Crystal  Symmetry  Functional  Remark  Energy difference ΔE with respect to the F-43m ordered configuration [meV per atom]
AgBiSn  P-43m, cubic  DFT (LDA)  doubtful: it includes the strain energy of another functional's geometry  -3.485
CoFeSiTi  P4222, tetragonal  optB86b-vdW  doubtful: it includes the strain energy of another functional's geometry  142.8
AuInZr  P-43m, cubic  SCAN  doubtful: it includes the strain energy of another functional's geometry  319.7
HfMgPtZn  P42/mmc, tetragonal  PET-OMat-S (machine-learned potential)  -  28.32
CoGaRuTa  P4/nmm, tetragonal  RPA@PBEsol  doubtful: it includes the strain energy of another functional's geometry  -44.52
TaCoSi  P42/mmc  PET-OMat-S (machine-learned potential)  -  356.2
MgPtRhSc  P42/mmc, tetragonal  DFT-PBEsol  doubtful  -18.08
ZrPdCuIn  P-43m  DFT-PBEsol  doubtful  1.526
IrMnRuTi  P42/mmc, tetragonal  PET-OMat-S (machine-learned potential)  -  -22.23
HfIrSb  P4/nmm, tetragonal  optPBE-vdW  -  265.6
AsRhTh  P-42m, tetragonal  DFT (r2SCAN)  -  439.4
F6HoKNaRb  P4/nmm, tetragonal  B3LYP  doubtful: it includes the strain energy of another functional's geometry  44.77
CoHfInPd  P-43m, cubic  DFT (r2SCAN)  doubtful: it includes the strain energy of another functional's geometry  -32.17
CuDyPb  P4/nmm, tetragonal  PET-OMat-S (machine-learned potential)  -  333.8
CMgZn  P42/mmc, tetragonal  DFT (LDA)  doubtful: it includes the strain energy of another functional's geometry  85.36
AuCaGaLa  P-43m, cubic  DFT (r2SCAN)  doubtful  32.37
AsAuZn  P-42m, tetragonal  SCAN+rVV10  doubtful: it includes the strain energy of another functional's geometry  25.64
AgInIrMg  P-43m, cubic  MS2  doubtful: it includes the strain energy of another functional's geometry  -8.957
AsIrZr  P-43m, cubic  DFT (LDA)  doubtful: it includes the strain energy of another functional's geometry  402.3
VCoGe  P42/mmc  DFT (r2SCAN)  -  294.2
MoNbTaW  P4/nmm, tetragonal  rev-vdW-DF2  doubtful: it includes the strain energy of another functional's geometry  -2.600
AgAlPdZn  P4/nmm, tetragonal  DFT (r2SCAN)  doubtful  -15.58
AuSbSn  P4222, tetragonal  optPBE-vdW  doubtful  20.45
AlGaOSc6  P4/nmm, tetragonal  OFR2  doubtful: it includes the strain energy of another functional's geometry  -0.209
MgMnCoPt  P-42m  HSE12  doubtful: it includes the strain energy of another functional's geometry  36.82
BaHfNbO6Pb  P42/mmc, tetragonal  DFT (r2SCAN)  -  2.457
ZrNH  P4222  DFT (LDA)  doubtful: it includes the strain energy of another functional's geometry  240.5
LuNaRhSb  P4222, tetragonal  mBEEF  doubtful: it includes the strain energy of another functional's geometry  203.5
CoLiPbZr  P4/nmm, tetragonal  HSE12  doubtful: it includes the strain energy of another functional's geometry  182.9
CoFeGaRu  P42/mmc, tetragonal  hybrid DFT (HSE06)  doubtful: it includes the strain energy of another functional's geometry  -41.52
HfInRhRu  P4/nmm, tetragonal  DFT-PBEsol  -  -10.95
Co4NbTi  P4122, tetragonal  optPBE-vdW  doubtful: it includes the strain energy of another functional's geometry  3.471